crystal & symmetry & case & functional & remark & result \\
\hline
single Hf adatom at an A step (with a square microfacet) of Ru(0001) & - & - & RPBE & - & ΔE(terrace → step foot) -1.097 eV \\
ZB InP & - & Mg on the In site neighboring a P-on-In antisite defect, charge -1, C1 symmetry, local vibrational mode: the 2nd highest of 14 found about its light atoms & RPBE at r²SCAN's lattice & further local modes may be missing & ω_harm (64-site cell, 1 k-point) 392 1/cm \\
ferroelectric o-phase (Pca21) HfO₂ (001) layer between two grounded Hf (0001) contacts & - & 8 cation layers, hexagonal close-packed Hf strained into lattice match with the film, sharp-interface monodomain model, P relative to Fm-3m fluorite & PBEsol with a finer k-mesh on r²SCAN+rVV10 geometries & the same calculation in r2SCAN+rVV10 missed its lab check; the electrode is strained by up to 5.6%; includes any change in the interface's bonding & ΔΦB for electrons (P away from electrode − P toward electrode) -0.62 eV \\
4H-SiC & P63mc & Mg on Si's site next to Sc on Si's site, 4H polytype, charge 0, spin 3/2, on the hexagonal site of Si and the quasi-cubic site of Si, about Cs symmetry, nucleus: Si with 4 C at 1.82 to 1.88 Å, 3.95 Å from the atom with the most spin, mean of 2 alike & PBEsol on HSE06 geometries & the ground state is unsure & integrated spin magnetization in the atom's Voronoi volume 0.011 electrons \\
diffusion of the pair of substitutional As and a vacancy on Si sites along the (103)[010] symmetric tilt grain boundary in C11b MoSi2 & - & - & r2SCAN & not checked against measurements & migration energy barrier in the [010] direction 1.75 eV; migration energy barrier in the [3̄01] direction 2.38 eV; migration barrier along the easiest direction, referenced to bulk 0.84 eV; migration barrier in the easiest direction minus the bulk's, plus the segregation energy -0.58 eV \\
Rh(1,5-cyclooctadiene)* → Rh(cyclo[CCH₂CH₂CHCHCH₂CH₂CH])* + H* on the Rh(100) surface & - & cod: 1,5-cyclooctadiene & rev-vdW-DF2 & - & C-H bond length in the transition state (breaking bond) 1.44 angstrom; magnitude of the imaginary vibrational wavenumber at the saddle point, slab kept rigid 485 1/cm; net atomic Bader charges summed over the adsorbate in the transition state -0.06 e; ZPE correction to Ea,fwd -0.23 eV \\
zincblende ZnS & F4̄3m, #216 & diffusion of Zn-site Al via Zn vacancies, path: the lowest for long-range travel, charge -1 & PBEsol & not checked against measurements & lowest eigenvalue of the saddle-point elastic dipole tensor relative to the orientation-averaged ground state (positive for lattice expansion) -4.6 eV; intermediate principal component of the activation elastic dipole, saddle point minus orientation-averaged ground state (positive if it expands the crystal) -2.4 eV; largest principal value of the saddle-point elastic dipole tensor relative to the orientationally averaged ground-state dipole tensor (positive for lattice expansion) 1.6 eV \\
CF₃CHCHC(CF₃)O* dissociating to CF₃CCHC(CF₃)O* + H* on Al/Cu-terminated θ-CuAl₂(101) & - & - & harmonic transition-state theory on RPBE//rev-vdW-DF2 & - & log10 of the reverse rate coefficient in s⁻¹ per surface site at 300 °C, for unit coverages of the reacting species 3.8; base-10 logarithm of the reactive sticking coefficient at 300 °C -9.4 \\
a-In–Ga–Zn–O with cation ratio In:Ga:Zn = 3:2:1 & - & Ga atom (with a share of the trapped electrons; neighbours O at 1.90, 1.92 and 1.98 Å; nearest metal In at 2.69 Å; 2.34 Å from the defect) at interstitial H (charge -1; as a hydroxyl; nearest metals Ga at 2.3 Å, In at 2.5 Å, Ga at 2.5 Å, In at 2.6 Å and In at 2.9 Å) & LAK on r²SCAN geometries & such values missed their lab check; a learned potential made the glass; metals trap two of the electrons, and in HSE06 such forms are almost never as stable as charge +1; includes a lasting rearrangement of the glass; the sign means little, as η is near 1 & ⁷¹Ga QCC (C_Q) 24.3 MHz; EFG tensor asymmetry 0.99 \\
SiH₃SiHSiH₃* dissociation into SiH₃SiH* + SiH₃* on ScSi(010) with a mixed Sc/Si termination (c < a < b) & - & - & rev-vdW-DF2 & this method missed its lab check & forward activation barrier from the adsorbed reactant 0.30 eV \\
the gas-phase dissociation TeH(NiPr2) → TeH + NiPr2 & - & - & CCSD(T)//ωB97X-D3(BJ) & not checked against measurements & energy required to break the bond at T = 0 K 1.63 eV \\
outward P diffusion at Ti₅Si₃(0001) (Si/Ti termination) & - & 2.1 P/nm², most stable site at 2.15–4.3 Å depth → most stable site at depth ≤ 2.15 Å & BEEF-vdW on rescaled rev-vdW-DF2 geometries & not checked against measurements & overall ΔE‡ (no ZPE correction) 3.43 eV \\
single O atom inserted into amorphous Ta₃₉Al₁₄N₄₇ & - & ensemble average over cells, no zero-point contribution & r2SCAN & not checked against measurements; a lower path may have been missed; an unconverged hop may be higher; for H in metallic glasses such barriers are mostly above the measured ones; a learned potential made the glass & activation energy for permeation per atom relative to triplet O₂ gas -2.06 eV \\
V at the bcc Mo Σ11 (332)[11̄0] symmetric tilt boundary & - & areal solute density 1/0.93 nm⁻² & r2SCAN & not checked against measurements & E(solute at its most stable site on either fracture surface) − E(solute on a substitutional site in bulk Mo) -0.12 eV \\
atomic N adsorbed on bare tetragonal SrTiO3(001), SrO-ended & - & surface coverage 0.83 /nm² & HSE06-D3//r²SCAN+rVV10 & not checked against measurements; the real surface's reconstruction is left out; a bond of the surface opens & energy of adsorption, negative when adsorption is favorable -2.32 eV; adsorption energy per half N₂ molecule consumed, free N₂ as reference 2.59 eV \\
short-circuited IrAl(110)/ZrO₂(001)/IrAl(110) capacitor with a ferroelectric Pca2_1 film & - & 8 cation planes thick, CsCl-type IrAl strained to fit the film, abrupt single-domain model, polarization counted from cubic fluorite, polarized from bottom to top, with one O moved from the film's outermost layer into the electrode at the bottom interface, one per 80 Å², neutral cell, planes counted from the interface that the polarization points away from & r²SCAN+rVV10 & not checked against measurements; an electrode reconstructed & layer-resolved defect-induced band shift vs. EF (cation layer 1) -0.08 eV; layer-resolved defect-induced band shift vs. EF (cation layer 2) -0.12 eV; layer-resolved defect-induced band shift vs. EF (cation layer 3) -0.14 eV; layer-resolved defect-induced band shift vs. EF (cation layer 4) -0.11 eV; layer-resolved defect-induced band shift vs. EF (cation layer 5) -0.09 eV; layer-resolved defect-induced band shift vs. EF (cation layer 6) -0.07 eV \\
cleavage of the Zr–O bond by H₂O₂ (O–O bond retained) in water for the Zr(OH)F₂-OZr(OH)₃ cluster model of ZrO₂ & - & pathway with the entering group first bound to the metal, at 1 M etchant with 3 more explicit waters & r²SCAN-D4/SMD//B3LYP-D4 & this method missed its lab check; includes the metal's uptake of water; the metal may hold too few waters; forms with a further bridge, which can be much lower, were left out & G(TS4) − G(separated reactants) for Zr-O cleavage at 25 °C -69.2 kJ/mol; ΔG of the product complex vs. separated reactants (25 °C) -95.9 kJ/mol \\
α-cristobalite SiO₂(101) surface with 4.9 single silanol groups per nm² & - & band of the antisymmetric Ru-C stretch of CH bonded to two C and Ru (mixed with the skeletal bend at CH bonded to two C and Ru; one mode per cell) at the reacting site before the step O-Ru(C5H5)* + H2O + H2O → O-Ru(OH)* + CpH + H2O (earlier: RuCp2 binds at O-H and loses Cp as CpH), A_cell = 1.6 nm² & rev-vdW-DF2 & not checked against measurements & IIR per cell (E ⊥ surface) 1.6 km/mol \\
monoclinic HfO₂ & - & Ca on the Hf site neighboring W on the Hf site, charge +1, spin 1/2, about C1 symmetry, nucleus: Hf with 7 O at 2.04 to 2.20 Å, 2.09 Å from the atom with the most spin & DD-PBE0 on HSE06 geometries & this charge is never the stable one & integrated spin magnetization in the atom's Voronoi volume -0.017 electrons \\
bilayer of H-MoSeTe (Se-Mo-Te from the bottom) on H-MoSeTe (Te-Mo-Se from the bottom) sliding from AbA BaB to AbA CbC stacking & - & anion positions in capital letters, lowest atomic plane first & LDA & not checked against measurements; the LDA lacks long-range dispersion & areal interlayer binding energy with AbA BaB stacking order 14.13 meV Å⁻² \\
amorphous In-Ga-Zn oxide (In:Ga:Zn = 1:4:1) & - & O atom (bonded to 1 In, 1 Ga and 1 Zn; 3.29 Å from the defect) at an O vacancy (charge 0; the missing O was bonded to 1 In, 2 Ga and 1 Zn; nearest metals Ga at 1.5 Å, Zn at 1.8 Å, In at 2.3 Å, Ga at 2.8 Å and Zn at 3.1 Å) & r2SCAN & such values missed their lab check; a learned potential made the glass & ¹⁷O quadrupole coupling constant (C_Q) 4.42 MHz; EFG tensor asymmetry 0.61 \\
free-standing (011) slab of polar orthorhombic (Pca21) Hf₀.₅Zr₀.₅O₂ with 8 cation layers & - & clean slab, biaxial strain of +1.5%, polar axis along c, alternating Hf/Zr layers & LDA on r²SCAN+rVV10 geometries & not checked against measurements & excess energy of the equally strained parent bulk over the zero-strain bulk monoclinic polymorph (P21/c) 80.7 meV per cation \\
the reaction IrCl(CO)3* → Ir(CO)3* + Cl* on Ir(111) precovered with 3.9 C2H5 per nm² & - & 1.03 nm² cell & RPBE//rev-vdW-DF2 & the layer rearranges into a higher form than its reference, and a lower one may exist; an adsorbed state may be short-lived; it may split as it lands; the saddle has no imaginary mode on a rigid slab; the reactant is unbound in this method, so this means little & forward activation barrier from the adsorbed reactant 0.16 eV \\
clean RuAl(110) surface & - & ordered monolayer of the sulfonic acid C8H18O3S (R-SO3H → RSO3* + ½ H2, R = octyl), 3.99 molecules per square nanometre, with 1 in the computational cell & rev-vdW-DF2 & r2SCAN+rVV10's magnetism here may be an artefact & number of gauche torsions along the tails, Ng 0 per cell; mean number of adsorbate–substrate bonds 2 per molecule; average O–Ru bond length (molecule–surface) 2.14 angstrom \\
regular Al-O bond near the interface of Al₂O₃ on In-terminated InP(001) & - & 1.3 Å into the amorphous Al2O3 from interface 1, the upper cation-terminated (001) face of InP against Al2O3, total charge 0, reaction: Al-O + H2O → Al-OH + H-O & r2SCAN & one path at one site in one model; the bonds that change differ from those named; an end point may not be fully relaxed; may include a change elsewhere in the stack; only H's modes are counted, with one too many at the saddle; not checked against measurements & ZPE correction to Ea,fwd with ordinary hydrogen (protium) -0.024 eV; zero-point energy correction to the forward activation energy, with deuterium -0.017 eV; zero-point shift of the backward barrier, protium -0.023 eV; ΔE_ZPE,rev (D) -0.016 eV; ΔE_ZPE (reaction, H) -0.001 eV; zero-point energy correction to the reaction energy, with deuterium -0.001 eV \\
gaseous RuCl2Br & - & name: bromodichlororuthenium & binary-encounter-Bethe (BEB) theory on G0W0 levels//ωB97X-D3(BJ) & not checked against measurements & kiz (Maxwellian, Te = 2 eV) 4.1e-16 m³/s; kiz (Maxwellian, Te = 3 eV) 3.6e-15 m³/s; kiz (Maxwellian, Te = 5 eV) 2.4e-14 m³/s; kiz (Maxwellian, Te = 10 eV) 1.2e-13 m³/s \\
Ni₂Al₃ & P3̄m1, #164 & Ir in solid solution, chemical-potential range limited by precipitation of the pure elements or by vacancies forming spontaneously, without other compounds as competing phases & optB86b-vdW on r²SCAN geometries & the same calculation in r2SCAN missed its lab check; this route is in doubt & Ni-rich equilibrium activation enthalpy of diffusion via V_Al, with its most stable site as the zero of energy 3.53 eV; Q (V_Al mechanism, equilibrium, Al-rich, from the most stable site) 7.13 eV \\
Ti3SiC2 & P63/mmc & H trapped at a vacancy of C, H next to 6 Ti & r2SCAN & rough, from a coarse k-mesh & Ω_rel -0.5 Å^3 \\
hydroxylated α-Al2O3(0001), with 15.3 bridging OH per nm² & - & reaction O-H* + Mg(EtCp)2 → O-Mg(EtCp)* + EtCpH (first ligand exchange), 1.37 nm² cell & rev-vdW-DF2//r²SCAN+rVV10 & not checked against measurements & reaction energy with reactants and products at infinite separation -1.32 eV; reaction energy from separated reactants to separated products at the most favorable site found -1.37 eV; relative energy of the adsorbed product state before desorption (separated reactants = 0) -1.91 eV; desorption energy of the gas-phase product 0.59 eV \\
[Mg(C₁₀H₁₂N₂O₈)(H₂O)]²⁻(aq) & - & distorted octahedral, singlet, ligand bound by 2 amine N and 3 carboxyl O; ligand, in any protonation state: ethylenediaminetetraacetate & ωB97M-V/SMD//B3LYP-D4 with no outer waters & - & intrinsic atomic orbital (IAO) charge of the Mg atom 1.63 e; intrinsic atomic orbital charge on the ethylenediaminetetraacetate ligand -3.57 e; IAO fragment charge of coordinated H2O -0.06 e; intrinsic atomic orbital (IAO) charge of the most positive hydrogen 0.418 e \\
triply Si-backbonded Si dangling-bond defect with additional H close to where HfSiO₄ meets the (001) face of silicon & - & distance from interface 1 0.7 Å, within Si, upper (001) face adjoining HfSiO₄ & r2SCAN & one site in one model; a lower structure may be missing; the same calculation in HSE06 missed its lab check & hydrogen binding energy at εF = ε_VBM(Si), taking interstitial H at a depth of 7.9 Å in Si as the reference (positive when binding is favourable) 2.16 eV; binding energy with respect to the hydrogen interstitial 7.9 Å deep in the silicon (positive when bound) for a Fermi level in the middle of the silicon band gap 2.54 eV; binding energy with respect to the hydrogen interstitial 7.9 Å deep in the silicon (positive when bound) for a Fermi level at the silicon conduction band edge 2.42 eV \\
NiAl(100) slab with one B atom substituted at the Ni site 1.4 Å below its Al-terminated surface & - & B displaced from the lattice site after relaxation & rev-vdW-DF2 & this method missed its lab check on pure metals; the clean slab may be magnetic & energy to replace one nickel atom with boron, referred to gaseous BH₃ less 3/2 H₂ and to ferromagnetic solid nickel 0.05 eV \\